Calculated properties

With DFT (r2SCAN), we obtain for InGe₂TaO₈ (I4̄m2, #119) a hole mass (in the ab plane) of 3.5 m_e and a hole mass (along c) of 2.4 m_e.